Relaxed structures from a DFT study of interstitial Cu at the In core of the 90° Shockley partial in InP (F-43m)

They can include metastable forms and reference structures, such as a clean host or a free molecule. Learned potentials proposed many of the starting structures, and made any amorphous part.

The defect in the dipole's cell (CuIn288P288, charge +3), relaxed in r2SCAN:
577
Lattice="20.4103 -20.5032 0.021 22.9027 20.5032 -0.0398 0 0 16.707" pbc="T T T"
P 21.216 -17.519 0.019
In 23.599 -16.638 0.028
P 16.277 -14.102 0.019
P 23.501 -14.086 0.017
In 18.694 -13.245 0.019
In 25.869 -13.167 0.007
P 11.415 -10.68 0.032
P 18.675 -10.684 0.012
P 25.867 -10.627 0.003
In 13.847 -9.84 0.01
In 21.086 -9.824 0.009
P 21.14 -7.263 0.003
P 28.303 -7.248 0.003
In 23.547 -6.392 0.001
In 30.705 -6.419 0.025
In 9.017 -6.304 0.026
P 30.784 -3.856 0.011
P 37.698 -3.93 0.005
P 9.021 -3.69 0.029
In 3.977 -2.978 0.024
In 1.11 0.434 0.024
In 14.637 0.531 0.004
P 36.874 2.931 0.001
P 22.053 2.993 -0.014
P 7.872 3.163 -0.005
In 39.287 3.844 -0.017
In 17.308 3.86 -0.005
In 24.481 3.878 -0.013
P 17.396 6.404 0.001
P 24.595 6.433 -0.004
P 31.876 6.358 0.046
In 34.301 7.237 0.002
In 19.803 7.264 -0.005
In 27.021 7.284 0.005
P 12.648 9.801 -0.011
P 19.829 9.816 0.005
P 27.07 9.851 0.001
In 15.044 10.637 0.034
In 22.229 10.687 -0.005
In 29.492 10.717 0.016
P 22.188 13.247 -0.009
P 29.497 13.3 -0.004
In 17.396 14.028 0.001
In 24.593 14.103 -0.013
P 24.472 16.663 -0.027
In 19.644 17.491 -0.023
P 3.555 -0.433 0.102
In 7.807 0.675 0.088
In 31.86 3.778 0.118
P 15.009 13.18 0.091
In 33.189 -3.083 0.294
P 33.935 -0.614 0.91
P 36.008 -0.63 1.75
In 11.606 0.657 1.929
P 12.789 -3.818 2.02
P 30.048 -0.493 2.006
P 22.927 -0.426 2.05
In 25.377 0.453 1.987
P 17.623 -17.512 2.1
In 20.027 -16.647 2.109
P 19.908 -14.096 2.104
P 27.062 -13.992 2.095
In 15.026 -13.287 2.11
In 22.307 -13.232 2.107
P 15.039 -10.707 2.107
P 22.283 -10.678 2.095
P 29.446 -10.651 2.086
In 31.86 -9.881 2.091
In 10.208 -9.783 2.122
In 17.463 -9.843 2.103
In 24.676 -9.804 2.097
P 17.524 -7.273 2.103
P 24.721 -7.254 2.088
P 31.848 -7.349 2.095
P 10.232 -7.187 2.118
In 12.687 -6.395 2.066
In 19.949 -6.413 2.092
In 27.12 -6.409 2.088
P 27.228 -3.854 2.075
P 5.267 -3.796 2.112
P 20.1 -3.849 2.088
In 36.518 -3.142 2.108
In 15.27 -3.011 2.07
In 22.527 -2.969 2.075
In 29.625 -3.032 2.095
In 7.695 -2.92 2.132
P 15.714 -0.465 2.059
In 18.162 0.431 2.061
In 40.849 0.445 2.051
P 4.381 2.995 2.096
P 18.456 2.974 2.073
P 25.694 2.998 2.06
P 11.339 3.132 2.068
In 35.539 3.712 2.087
In 28.154 3.828 2.073
In 13.769 3.931 2.091
In 20.873 3.856 2.071
In 6.699 3.99 2.116
P 35.503 6.309 2.078
P 20.985 6.409 2.083
P 28.233 6.396 2.085
P 13.817 6.456 2.08
In 30.668 7.235 2.137
In 9.049 7.323 2.054
In 16.23 7.26 2.094
In 23.394 7.285 2.083
P 16.238 9.801 2.116
P 23.436 9.844 2.084
P 30.7 9.821 2.103
In 18.632 10.66 2.095
In 25.849 10.704 2.085
P 18.588 13.21 2.097
P 25.829 13.27 2.077
In 20.974 14.083 2.081
In 28.246 14.135 2.082
P 20.847 16.639 2.065
In 23.232 17.507 2.059
P 22.85 20.053 2.062
In 34.23 -6.532 2.226
In 4.777 0.456 2.177
P 7.321 -0.355 2.304
P 33.027 2.884 2.256
P 34.169 -3.997 2.415
In 32.351 0.417 2.655
P 12.297 -0.499 4.04
In 28.826 0.433 4.036
In 37.085 0.423 4
In 11.598 -2.999 4.135
P 26.437 -0.433 4.121
P 39.569 -0.442 4.067
In 21.74 0.442 4.144
P 14.908 2.987 4.147
In 39.285 3.829 4.141
In 24.485 3.86 4.148
P 10.243 6.529 4.147
P 24.457 16.651 4.148
In 19.644 17.523 4.14
P 21.222 -17.52 4.195
In 23.607 -16.645 4.214
P 16.274 -14.116 4.192
P 23.498 -14.096 4.195
In 18.69 -13.255 4.191
In 25.876 -13.209 4.21
P 11.417 -10.689 4.203
P 18.678 -10.695 4.184
P 25.847 -10.669 4.188
In 13.838 -9.809 4.192
In 21.087 -9.832 4.184
In 28.245 -9.849 4.18
P 21.143 -7.273 4.174
P 28.249 -7.313 4.178
P 13.877 -7.224 4.186
In 30.663 -6.581 4.189
In 16.32 -6.393 4.185
In 23.546 -6.397 4.173
In 9.02 -6.275 4.212
P 30.643 -4.061 4.167
P 37.709 -3.904 4.208
P 16.445 -3.818 4.192
P 23.687 -3.842 4.161
P 9.043 -3.655 4.223
In 3.958 -2.998 4.195
In 18.91 -2.98 4.172
In 26.093 -2.978 4.159
P 3.557 -0.451 4.204
P 19.281 -0.433 4.175
In 1.137 0.437 4.163
In 14.689 0.442 4.211
P 22.056 2.989 4.151
P 29.347 2.951 4.183
P 36.846 2.965 4.157
P 7.846 3.136 4.188
In 17.313 3.851 4.169
In 10.209 4.012 4.223
P 31.871 6.349 4.248
P 17.397 6.398 4.181
P 24.6 6.42 4.162
In 34.303 7.224 4.171
In 12.651 7.307 4.177
In 19.8 7.259 4.173
In 27.024 7.279 4.168
P 12.642 9.837 4.175
P 19.827 9.81 4.178
P 27.072 9.848 4.17
In 15.053 10.624 4.213
In 22.225 10.682 4.173
In 29.494 10.72 4.184
P 22.182 13.238 4.167
P 29.502 13.306 4.17
In 17.399 14.046 4.191
In 24.585 14.094 4.163
In 31.843 3.77 4.338
P 15.03 13.158 4.267
In 32.929 -3.119 4.494
In 8.351 0.643 4.489
P 32.251 -0.631 5.132
In 10.819 0.608 5.798
P 30.169 -0.625 5.948
P 36.124 -0.504 6.144
P 20.111 -3.851 6.246
In 29.586 -3.119 6.24
In 22.533 -2.97 6.249
P 22.924 -0.429 6.225
In 40.824 0.427 6.157
In 25.341 0.467 6.229
P 25.673 3.009 6.246
P 11.43 3.057 6.221
In 20.888 3.851 6.244
In 28.118 3.856 6.243
P 13.832 6.437 6.246
P 20.844 16.654 6.231
In 23.232 17.52 6.235
P 22.863 20.07 6.207
P 17.597 -17.527 6.272
In 20.008 -16.664 6.282
P 19.898 -14.109 6.28
P 27.07 -14.043 6.298
In 15.068 -13.243 6.282
In 22.297 -13.244 6.284
P 15.057 -10.677 6.274
P 22.275 -10.688 6.274
P 29.445 -10.654 6.273
In 31.853 -9.861 6.29
In 10.212 -9.789 6.291
In 17.479 -9.831 6.269
In 24.667 -9.811 6.274
P 17.538 -7.268 6.256
P 24.707 -7.261 6.266
P 31.847 -7.326 6.3
P 10.229 -7.196 6.293
In 19.959 -6.41 6.259
In 27.109 -6.434 6.267
In 12.671 -6.342 6.284
P 5.202 -3.853 6.281
P 27.191 -3.884 6.26
P 12.741 -3.747 6.303
In 36.512 -3.05 6.281
In 7.601 -2.936 6.297
In 15.245 -2.945 6.294
In 4.614 0.438 6.335
In 18.119 0.436 6.289
P 4.366 2.99 6.285
P 18.476 2.977 6.25
In 35.632 3.837 6.286
In 6.721 3.918 6.307
In 13.813 3.897 6.252
P 20.992 6.406 6.257
P 28.222 6.415 6.264
P 35.55 6.397 6.262
In 9.047 7.313 6.254
In 16.232 7.266 6.274
In 23.4 7.272 6.252
In 30.655 7.258 6.313
P 16.243 9.807 6.3
P 23.43 9.83 6.259
P 30.695 9.833 6.278
In 18.639 10.657 6.268
In 25.842 10.68 6.259
P 18.599 13.205 6.269
P 25.803 13.24 6.252
In 20.979 14.096 6.253
In 28.214 14.092 6.255
In 34.24 -6.522 6.37
P 6.982 -0.441 6.365
P 15.652 -0.399 6.388
P 33.211 2.938 6.437
P 34.194 -3.981 6.489
In 33.844 0.464 6.829
P 10.555 -0.451 8.135
P 26.628 -0.42 8.247
In 29.122 0.442 8.188
In 37.364 0.399 8.176
P 13.9 -7.25 8.343
In 16.34 -6.423 8.345
P 16.492 -3.863 8.329
P 23.698 -3.826 8.34
In 18.938 -2.996 8.339
In 11.266 -2.931 8.284
In 26.105 -2.948 8.34
P 19.375 -0.46 8.306
P 39.754 -0.456 8.292
In 21.779 0.45 8.309
P 22.067 2.996 8.334
P 29.379 2.982 8.311
P 15.005 3.115 8.34
In 39.286 3.839 8.335
In 10.278 3.917 8.319
In 17.385 3.92 8.341
In 24.488 3.874 8.336
P 24.593 6.426 8.347
P 10.249 6.456 8.32
In 12.646 7.279 8.331
In 19.836 7.295 8.348
P 12.647 9.81 8.342
In 22.239 10.698 8.348
P 22.186 13.254 8.344
In 24.589 14.101 8.341
P 24.458 16.658 8.327
In 19.648 17.492 8.33
P 21.208 -17.523 8.374
In 23.592 -16.646 8.384
P 16.278 -14.108 8.371
P 23.501 -14.091 8.373
In 18.694 -13.249 8.369
In 25.875 -13.181 8.368
P 11.414 -10.679 8.386
P 18.678 -10.689 8.36
P 25.868 -10.637 8.361
In 13.841 -9.826 8.364
In 21.086 -9.824 8.36
In 28.267 -9.792 8.355
P 21.143 -7.263 8.351
P 28.303 -7.244 8.358
In 8.947 -6.388 8.382
In 23.548 -6.385 8.352
In 30.706 -6.419 8.378
P 30.785 -3.856 8.364
P 37.701 -3.926 8.358
P 8.852 -3.825 8.387
In 3.96 -2.985 8.377
P 3.534 -0.445 8.449
In 1.103 0.429 8.376
In 8.165 0.42 8.441
P 36.872 2.929 8.354
P 7.927 2.989 8.35
P 31.875 6.357 8.399
P 17.441 6.454 8.357
In 34.3 7.238 8.355
In 27.016 7.266 8.356
P 19.842 9.84 8.359
P 27.05 9.827 8.353
In 15.044 10.643 8.387
In 29.469 10.674 8.37
P 15.01 13.186 8.444
P 29.44 13.24 8.35
In 17.398 14.032 8.353
In 14.577 0.604 8.517
In 31.859 3.778 8.47
In 33.19 -3.083 8.647
P 33.935 -0.614 9.263
In 12.107 0.633 9.828
P 36.009 -0.63 10.104
P 12.755 -3.736 10.293
In 25.392 0.456 10.338
P 27.074 -14.049 10.437
P 15.041 -10.713 10.449
P 22.282 -10.677 10.447
P 29.443 -10.655 10.435
In 17.466 -9.851 10.448
In 31.856 -9.88 10.444
In 24.674 -9.798 10.444
P 17.532 -7.283 10.438
P 31.847 -7.348 10.449
P 24.719 -7.247 10.439
In 19.953 -6.415 10.44
In 27.119 -6.404 10.441
In 12.674 -6.33 10.395
P 20.112 -3.851 10.431
P 27.226 -3.848 10.428
In 15.282 -2.981 10.395
In 22.535 -2.963 10.425
In 29.625 -3.03 10.448
P 15.966 -0.495 10.368
P 30.042 -0.49 10.359
P 22.949 -0.422 10.393
In 18.326 0.44 10.419
In 40.85 0.442 10.408
P 4.38 2.984 10.444
P 11.422 3.048 10.405
P 18.512 2.991 10.424
P 25.698 3.002 10.416
In 35.537 3.71 10.441
In 28.157 3.829 10.429
In 6.731 3.913 10.395
In 20.91 3.869 10.429
In 13.777 3.979 10.384
P 35.5 6.308 10.431
P 21.004 6.42 10.437
P 28.235 6.396 10.44
P 13.839 6.499 10.434
In 9.045 7.317 10.385
In 16.248 7.287 10.44
In 23.408 7.289 10.438
P 23.436 9.845 10.439
In 18.641 10.674 10.448
In 25.848 10.698 10.441
P 25.814 13.26 10.434
In 20.978 14.089 10.437
In 28.228 14.116 10.44
P 20.847 16.644 10.422
In 23.234 17.509 10.418
P 22.851 20.054 10.422
P 17.619 -17.515 10.455
In 20.021 -16.649 10.462
P 19.906 -14.097 10.457
In 15.025 -13.291 10.459
In 22.303 -13.232 10.455
In 10.212 -9.782 10.479
P 10.233 -7.188 10.465
P 5.226 -3.822 10.473
In 36.519 -3.141 10.462
In 7.643 -2.936 10.509
In 4.766 0.443 10.511
In 30.671 7.233 10.493
P 16.247 9.824 10.469
P 30.702 9.817 10.458
P 18.591 13.222 10.452
In 34.229 -6.531 10.58
P 33.024 2.885 10.609
P 7.226 -0.392 10.651
P 34.169 -3.996 10.769
In 32.348 0.417 11.007
P 12.38 -0.446 12.306
In 11.636 -2.933 12.447
P 39.569 -0.441 12.425
In 28.824 0.434 12.394
In 37.085 0.423 12.354
In 14.845 0.475 12.37
P 21.219 -17.52 12.549
In 23.603 -16.645 12.546
P 16.273 -14.116 12.543
P 23.496 -14.095 12.544
In 18.689 -13.255 12.543
In 25.875 -13.211 12.522
P 18.677 -10.695 12.537
P 25.846 -10.669 12.53
In 13.838 -9.814 12.525
In 21.086 -9.831 12.535
In 28.244 -9.848 12.527
P 21.142 -7.272 12.527
P 28.248 -7.312 12.53
P 13.881 -7.231 12.492
In 30.662 -6.581 12.543
In 16.33 -6.421 12.52
In 23.544 -6.393 12.526
P 30.642 -4.06 12.521
P 16.47 -3.853 12.497
P 23.686 -3.837 12.516
In 18.928 -2.99 12.515
In 26.093 -2.974 12.515
P 19.383 -0.451 12.544
P 26.435 -0.428 12.484
In 1.133 0.436 12.53
In 21.817 0.447 12.514
P 14.934 3.017 12.456
P 22.075 2.997 12.519
P 29.347 2.953 12.541
P 36.845 2.965 12.511
P 7.87 3.13 12.517
In 39.283 3.828 12.496
In 17.331 3.872 12.49
In 24.5 3.867 12.509
In 10.242 4.008 12.464
P 17.41 6.416 12.528
P 24.608 6.427 12.522
P 10.245 6.527 12.478
In 34.302 7.223 12.527
In 12.65 7.317 12.517
In 19.812 7.269 12.522
In 27.031 7.284 12.525
P 12.641 9.846 12.531
P 19.832 9.819 12.532
P 27.077 9.853 12.525
In 22.23 10.686 12.528
In 29.5 10.726 12.536
P 22.184 13.242 12.525
P 29.511 13.313 12.523
In 17.4 14.048 12.547
In 24.586 14.095 12.522
P 24.456 16.652 12.512
In 19.644 17.525 12.497
P 11.417 -10.691 12.559
In 9.033 -6.265 12.555
P 37.709 -3.902 12.564
P 9.071 -3.642 12.564
In 3.957 -2.997 12.558
P 3.551 -0.451 12.561
P 31.871 6.35 12.606
In 15.054 10.628 12.566
P 15.03 13.162 12.622
In 31.843 3.77 12.694
In 32.929 -3.119 12.848
In 8.277 0.623 12.766
P 32.249 -0.631 13.485
In 10.783 0.679 13.996
P 30.169 -0.626 14.304
P 36.123 -0.504 14.499
Cu 13.315 -0.4 14.528
In 40.82 0.43 14.516
P 11.398 3.1 14.53
In 13.789 3.892 14.536
P 17.599 -17.523 14.628
In 20.01 -16.66 14.635
P 19.897 -14.105 14.635
P 27.064 -14.004 14.63
In 15.068 -13.242 14.632
In 22.297 -13.242 14.632
P 15.055 -10.676 14.618
P 22.274 -10.686 14.627
P 29.446 -10.651 14.621
In 31.854 -9.859 14.645
In 10.212 -9.787 14.648
In 17.479 -9.834 14.624
In 24.666 -9.812 14.619
P 17.535 -7.271 14.611
P 24.706 -7.262 14.617
P 10.238 -7.19 14.64
In 12.693 -6.4 14.607
In 19.958 -6.415 14.615
In 27.108 -6.436 14.621
P 20.111 -3.855 14.603
P 27.19 -3.885 14.615
P 5.243 -3.83 14.641
P 12.791 -3.821 14.578
In 15.288 -3.054 14.605
In 29.585 -3.119 14.595
In 22.536 -2.972 14.609
In 36.511 -3.049 14.636
P 15.727 -0.483 14.611
P 22.935 -0.431 14.618
In 18.225 0.468 14.61
In 25.35 0.469 14.603
P 4.365 2.997 14.627
P 18.456 3.004 14.602
P 25.677 3.012 14.61
In 35.632 3.836 14.641
In 20.888 3.86 14.603
In 28.121 3.861 14.602
In 6.695 3.973 14.582
P 13.83 6.43 14.589
P 20.99 6.412 14.613
P 28.224 6.421 14.622
P 35.551 6.396 14.617
In 9.052 7.317 14.58
In 16.23 7.262 14.618
In 23.402 7.278 14.609
P 23.436 9.836 14.615
P 30.696 9.841 14.633
In 18.638 10.654 14.622
In 25.85 10.69 14.614
P 18.598 13.202 14.625
P 25.82 13.253 14.608
In 20.978 14.095 14.609
In 28.235 14.109 14.609
P 20.844 16.653 14.589
In 23.23 17.521 14.594
P 22.859 20.071 14.571
P 31.847 -7.325 14.656
In 34.24 -6.521 14.725
In 7.666 -2.957 14.655
P 7.017 -0.443 14.723
In 4.602 0.446 14.678
In 30.656 7.264 14.67
P 16.241 9.802 14.653
P 34.193 -3.981 14.844
P 33.212 2.938 14.792
In 33.842 0.463 15.182
P 11.831 -0.383 16.334
In 29.126 0.441 16.546
In 37.361 0.4 16.53
P 39.749 -0.458 16.646
P 26.633 -0.425 16.614
In 10.276 3.962 16.617
In 28.27 -9.796 16.707
P 13.903 -7.268 16.696
In 16.342 -6.435 16.707
P 16.488 -3.868 16.701
P 23.696 -3.832 16.699
In 11.533 -2.952 16.653
In 18.936 -3.006 16.693
In 26.104 -2.952 16.697
P 19.32 -0.459 16.694
In 21.747 0.447 16.685
P 14.871 3.047 16.679
P 29.382 2.981 16.668
P 10.239 6.486 16.672
In 12.651 7.27 16.678
